First-principles data

Crystal; Case; Method; Remark; Initial-state O 1s binding-energy shift (relative to its element's mean in the defect-free film) [eV]; Initial-state O 1s binding-energy shift (relative to the same atom without the defect) [eV]
low-density a-InGaZnO4 (ρ = 4.75 g/cm³); "O atom (bonded to 1 In and 2 Ga; 3.06 Å from the defect) at interstitial H (charge -1; as H on metal; nearest metals Ga at 1.6 Å, In at 2.3 Å, Zn at 2.7 Å, Ga at 3.0 Å and Ga at 3.0 Å)"; r2SCAN; "not checked against measurements; a learned potential made the glass; usually not the lowest form at this charge; includes a lasting rearrangement of the glass; without the cell's charged background, about 0.2 eV higher per unit of positive charge; with the core hole its sign may differ"; 0.49; -0.16